At the HSE06 level, the Ca_B defect in Al7BN8 (Cm, monoclinic) (ordered alloy, chemical potentials referenced to the elemental phases) (remark: not checked against measurements) shows a ΔH_f (E_F = E_VBM + E_g/2) of -0.74 eV, a thermodynamically stable charge state at E_F = E_VBM + E_g/2 of -1 e, a defect formation energy of the +1 charge state for E_F at the valence band edge of 1.14 eV, a defect formation energy of the 0 charge state for E_F at the valence band edge of 1.28 eV and a defect formation energy of the -1 charge state for E_F at the valence band edge of 1.78 eV.